crystal  space group  method  result
ZnCdGa₄O₈  C2/m  r2SCAN+D4  E_mix (ref. ZnGa₂O₄ and CdGa₂O₄, both Imma) 12.52 meV atom⁻¹
PtZn3  Pmm2  r2SCAN+SOC  volume per atom 14.1 A^3/atom